| formula | space group | system | method | remark | result |
|---|---|---|---|---|---|
| MgO | Fm-3m | Ga on Mg's site next to Na on Mg's site, charge 0, atom: O with 1 Ga at 2.00 Å, 4 Mg at 2.02 to 2.20 Å and 1 Na at 2.22 Å, 2.0 Å from the defect | r2SCAN | - | QTAIM atomic charge of O in the ground state -1.56 e; Δq_Bader(O) relative to the pristine bulk 0.11 e |
| β-Ga2O3 | C2/m | Cl on O's site next to Mg on Ga's site, charge 0, on the Ga site with 6 O at 1.94 to 2.07 Å and the O site with 3 Ga at 1.84 to 1.94 Å | r2SCAN | - | average Bader charge of 2 O atoms 3.2 Å from the defect center (lower-valued of 2 types at that distance) -1.33 e; Bader charge of one O atom 3.2 Å from the defect center (higher value of the 2 types at that distance) -1.30 e; ⟨q_Bader⟩ over 2 Ga atoms at 3.8 Å from the defect centre 2.00 e; ⟨q_Bader⟩ over 3 O atoms at 3.9 Å from the defect centre -1.29 e |
| baddeleyite-type HfO₂ | - | Cuᵢ–Y_{Hf} center, charge +2 | r2SCAN | - | ⟨q_Bader⟩ over 2 O atoms at 1.4 Å from the defect centre -1.17 e; O Bader charge (one atom, 2.3 Å from the defect center) -1.36 e; O Bader charge (one atom, 2.6 Å from the defect center) -1.31 e; Hf Bader charge (one atom, 2.8 Å from the defect center) 2.61 e; O Bader charge (one atom, 2.8 Å from the defect center) -1.37 e; O Bader charge (one atom, 3.0 Å from the defect center) -1.36 e |
| alpha-quartz GeO2 | P3121 | F on O's site next to F on O's site, charge 0 | r2SCAN | - | O Bader charge (one atom, 3.7 Å from the defect center) -1.24 e; Ge Bader charge (one atom, 3.8 Å from the defect center) 2.55 e; ⟨q_Bader⟩ over 2 O atoms at 3.9 Å from the defect centre -1.25 e; Ge Bader charge (one atom, 4.0 Å from the defect center) 2.52 e; O Bader charge (one atom, 4.0 Å from the defect center) -1.26 e; O Bader charge (one atom, 4.3 Å from the defect center) -1.24 e |
| (110) surface of GaAs with one OH group bound to each outermost gallium atom and one hydrogen atom to each outermost arsenic atom | - | surface O atom (bonded to Ga, and to Ti of the adsorbate; 0.1 Å below the adsorbate-free surface's top heavy atom) beside the adsorbed product of the step O-H* + TiCl4 → O-TiCl3* + HCl, coverage 0.74 per nm² | r2SCAN on r2SCAN+rVV10 geometries | the surface is metastable, as it has a lower form; the product may have lower forms | atoms-in-molecules (AIM) charge on O in the ground state -1.08 e; QTAIM charge of O in the presence of the core hole, including the hole's charge -0.69 e |
| TiN(001)–monoclinic HfO₂(010)–TiN(001) sandwich structure | - | added O atom (bonded to 2 Hf at 1.93 to 1.97 Å with an angle of 111°; 4.1 Å into the monoclinic HfO2(010) from the electrode's outer plane) at interstitial O (4.1 Å into the monoclinic HfO2(010) from the electrode's outer plane) in a stack | r2SCAN | one small model of the interface; the stack has a lower, rebuilt form; includes a wider rearrangement of the stack; atoms move off their sites | oxygen net charge from Bader partitioning of the ground-state density -1.23 e; number of electrons gained by the core-ionized atom in bands within ~1 eV of E_F 0.00 |
| pristine In₀.₅Ga₀.₅As (110) facet | - | O atom (bonded to Ru, and to As and In of the surface) of intact adsorbed RuO4, coverage 0.69 per nm² | r2SCAN on r2SCAN+rVV10 geometries | the alloy is an ordered stand-in; a bond of the surface opens | atoms-in-molecules (AIM) charge on O in the ground state -1.00 e |
| monoclinic ZrO₂ | P2₁/c | Ti_{Zr}–C_{O} center, charge -2, on the O site with 4 Zr at 2.15 to 2.27 Å | r2SCAN | - | O Bader charge (one atom, 2.2 Å from the defect center) -1.34 e; net Bader charge of one oxygen atom located 2.3 Å from the center of the defect, for the lower-valued of 2 kinds of site there -1.34 e; Bader charge of one O atom 2.3 Å from the defect center (higher value of the 2 types at that distance) -1.26 e; O Bader charge (one atom, 2.4 Å from the defect center) -1.27 e; ⟨q_Bader⟩ over 2 Zr atoms at 2.6 Å from the defect centre 2.52 e; Zr Bader charge (one atom, 2.9 Å from the defect center) 2.53 e |
| TiN(111), with a full layer of O in the places of the next N, and H on one O in three | - | surface O atom (bonded to 3 Ti, and to Hf of the adsorbate; 0.2 Å above the adsorbate-free surface's top heavy atom) beside reacted Hf(NMe2)4 (turned into C8H27HfN4 (with H3 from the slab, on O)), coverage 0.62 per nm² | r2SCAN on r2SCAN+rVV10 geometries | an idealized termination; other products may be lower | atoms-in-molecules (AIM) charge on O in the ground state -1.35 e |
| OH-terminated α-cristobalite SiO₂(101) bearing 4.9 single Si–OH groups per square nanometer | - | surface O atom (bonded to H and Si, and to Sn of the adsorbate; donating an H bond to O; level with the adsorbate-free surface's top heavy atom) beside intact adsorbed SnCl2, coverage 0.61 per nm² | r2SCAN on r2SCAN+rVV10 geometries | - | atoms-in-molecules (AIM) charge on O in the ground state -1.49 e; QTAIM charge of O in the presence of the core hole, including the hole's charge -0.92 e |
| ZrHfO₄ | Pc | v_{O}–Y_{Hf} center, polar orthorhombic phase, Hf and Zr in alternate (001) planes, charge -1, on the O site with 2 Hf at 2.12 to 2.24 Å and 2 Zr at 2.15 to 2.26 Å, atom: O with 1 Zr at 2.05 Å, 1 Hf at 2.07 Å and 1 Y at 2.17 Å, 2.2 Å from the defect | r2SCAN | the vacancy's electrons may be shared out unevenly | QTAIM atomic charge of O in the ground state -1.33 e; Δq_Bader(O) relative to the pristine bulk -0.01 e |
| monoclinic HfO₂(010) film with Mo(110) top and bottom electrodes and 5.6 × 10¹⁴ cm⁻² of extra oxygen | - | O atom (bonded to 1 Al at 2.06 Å and 3 Hf at 2.08 to 2.23 Å; bonded to the added Al; 4.4 Å into the monoclinic HfO2(010) from the electrode's outer plane) at Al on Hf's site (3.3 Å into the monoclinic HfO2(010) from the electrode's outer plane) in a stack | r2SCAN | one small model of the interface; atoms move off their sites | oxygen net charge from Bader partitioning of the ground-state density -1.44 e; number of electrons gained by the core-ionized atom in bands within ~1 eV of E_F 0.00 |
| romarchite (SnO) | - | Na_{Sn}–F_{O} center, charge 0, atom: O with 3 Sn at 2.14 to 2.16 Å and 1 Na at 2.27 Å, 2.3 Å from the defect | r2SCAN | - | QTAIM atomic charge of O in the ground state -1.33 e; Δq_Bader(O) relative to the pristine bulk -0.01 e |
| surface-hydroxylated anatase TiO₂(001) (4.7 OH_t/nm²) | - | surface O atom (bonded to 2 Ti, and to O of the adsorbate; 2.0 Å below the adsorbate-free surface's top heavy atom) beside adsorbed atomic O, coverage 0.78 per nm² | r2SCAN on r2SCAN+rVV10 geometries | the real surface's full reconstruction is left out; a bond of the surface opens; less sure, as electrons probably drifted into a level that the hole pulls down | QTAIM charge of O in the presence of the core hole, including the hole's charge -0.35 e |
| pristine GaN (101̄0) facet | - | O atom (in C6O5W; bonded to C; 5.1 Å above the adsorbate-free surface's top heavy atom; one of 2 alike) of reacted W(CO)6 (split into C6O5W (on Ga and N) and O (on Ga)), coverage 1.01 per nm² | r2SCAN on r2SCAN+rVV10 geometries | other products may be lower | atoms-in-molecules (AIM) charge on O in the ground state -1.13 e; QTAIM charge of O in the presence of the core hole, including the hole's charge -0.68 e; increase in the adsorbate's Bader electron population with the core hole (an overestimate of the charge transfer) 0.35; initial-state O 1s CLS range over like atoms (max − min) 0.25 eV |
| bare Cu(111) slab | - | O atom (bonded to C and Ti, and to Cu of the surface; one of 2 alike) of intact adsorbed Ti(OMe)4, coverage 1.14 per nm² | r2SCAN on r2SCAN+rVV10 geometries | - | atoms-in-molecules (AIM) charge on O in the ground state -1.18 e; QTAIM charge of O in the presence of the core hole, including the hole's charge -0.74 e; increase in the adsorbate's Bader electron population with the core hole (an overestimate of the charge transfer) 0.54 |